Computed values

Al2Ga2La in I4/mmm by r²SCAN -> D_calc 5.44 g/cc, cohesive energy (E_coh) 3.91 eV/atom, D(EF) 0.45 per eV per atom
As4Rb3Sb3 in R3 by r²SCAN -> D_calc 3.08 g/cc, cohesive energy (E_coh) 2.50 eV/atom
NaCdP in P63/mmc by r²SCAN -> bulk modulus B0 36 GPa
C3Na2O7 in P2_1 by r²SCAN -> E_f -1.6 eV/atom
Cu2S4TlV in Ama2 by r2SCAN+rVV10 -> D_calc 4.98 g/cc, cohesive energy (E_coh) 4.19 eV/atom
CaPd2Zn3 in P6/mmm by r²SCAN -> cell volume per atom 17 Å^3/atom
CaNi4Sn2 in I4/mcm by r²SCAN -> magnetic moment 0.0 Bohr magnetons per atom
F2IKPb in I4mm by HSE06+D3 -> E_f -2.1 eV/atom